Simulation summary

Crystal  Symmetry  Functional  Result
CuNi2Pt4Co  P4mm, #99  PET-OMat-S (machine-learned potential)  bulk elastic modulus 196 GPa
Be4CsAs3  P4/mmm, #123  r2SCAN+SOC  m_e* 0.36 m0